We ran r2SCAN meta-GGA on tetragonal KHF$_2$ and found that its specific isochoric heat capacity c$_v$ at T = 298 K is 0.892 J/(g K).
When Rb2LiCrI6 [C2/m] is calculated with r2SCAN+U+rVV10, the specific isochoric heat capacity c$_v$ at T = 298 K is 0.245 J/(g K).
When Ca4MgTe5 [R-3m] is calculated with r2SCAN+rVV10, the specific isochoric heat capacity c$_v$ at T = 298 K is 0.292 J/(g K).
We ran r2SCAN meta-GGA on TiBiSbO$_6$ [P-31c, trigonal] and found that its specific isochoric heat capacity c$_v$ at T = 298 K is 0.361 J/(g K).
We ran r2SCAN meta-GGA on ScLiO$_2$ [I4$_1$/amd, tetragonal] and found that its specific isochoric heat capacity c$_v$ at T = 298 K is 0.912 J/(g K).
When BaHf4(PO4)6 [R-3] is calculated with r2SCAN meta-GGA, the specific isochoric heat capacity c$_v$ at T = 298 K is 0.405 J/(g K).
When MnK$_2$P$_2$S$_6$ [P2$_1$/c, monoclinic] is calculated with r2SCAN+rVV10, the specific isochoric heat capacity c$_v$ at T = 298 K is 0.618 J/(g K).
We ran r2SCAN meta-GGA on YAuGeS3 [Pnma] and found that its specific isochoric heat capacity c$_v$ at T = 298 K is 0.306 J/(g K).
When BeLi$_2$Cl$_4$ [Pnma, orthorhombic] is calculated with r2SCAN meta-GGA, the specific isochoric heat capacity c$_v$ at T = 298 K is 0.932 J/(g K).
When colquiriite-type GaCaLiF$_6$ is calculated with r2SCAN meta-GGA, the specific isochoric heat capacity c$_v$ at T = 298 K is 0.807 J/(g K).
When ScYBa$_3$S$_6$ [R-3c, rhombohedral] is calculated with r2SCAN+rVV10, the specific isochoric heat capacity c$_v$ at T = 298 K is 0.347 J/(g K).
We ran r2SCAN meta-GGA on SrNaP$_3$O$_9$ [P-1, triclinic] and found that its specific isochoric heat capacity c$_v$ at T = 298 K is 0.656 J/(g K).
We ran r2SCAN meta-GGA on α-CaAlF5 [C2/c] and found that its specific isochoric heat capacity c$_v$ at T = 298 K is 0.859 J/(g K).
When CdBiO$_2$Cl [P2$_1$/m, monoclinic] is calculated with r2SCAN+rVV10, the specific isochoric heat capacity c$_v$ at T = 298 K is 0.279 J/(g K).
When MnCaOS [Cmc2$_1$, orthorhombic] is calculated with r2SCAN meta-GGA, the specific isochoric heat capacity c$_v$ at T = 298 K is 0.607 J/(g K).
We ran r2SCAN meta-GGA on UO2Cl2 [Pnma] and found that its specific isochoric heat capacity c$_v$ at T = 298 K is 0.311 J/(g K).
When Ba2Zn2As2O [C2/m] is calculated with r2SCAN meta-GGA, the specific isochoric heat capacity c$_v$ at T = 298 K is 0.290 J/(g K).
We ran r2SCAN+U on FeSr$_2$O$_3$Cl [P4/nmm, tetragonal] and found that its specific isochoric heat capacity c$_v$ at T = 298 K is 0.476 J/(g K).
When low-temperature argyrodite Li$_6$PS$_5$I is calculated with r2SCAN meta-GGA, the specific isochoric heat capacity c$_v$ at T = 298 K is 0.767 J/(g K).
We ran r2SCAN+rVV10 on TlKBr$_4$ [Pnna, orthorhombic] and found that its specific isochoric heat capacity c$_v$ at T = 298 K is 0.260 J/(g K).
We ran r2SCAN+rVV10 on NaCl-type SrS and found that its specific isochoric heat capacity c$_v$ at T = 298 K is 0.394 J/(g K).
When C$_8$H$_6$O$_6$Pb [P-1, triclinic] is calculated with r2SCAN+rVV10, the specific isochoric heat capacity c$_v$ at T = 298 K is 0.577 J/(g K).
We ran r2SCAN meta-GGA on BaSn(BO3)2 [R-3] and found that its specific isochoric heat capacity c$_v$ at T = 298 K is 0.432 J/(g K).
When CrHgPb$_2$O$_6$ [P-1, triclinic] is calculated with r2SCAN+rVV10, the specific isochoric heat capacity c$_v$ at T = 298 K is 0.260 J/(g K).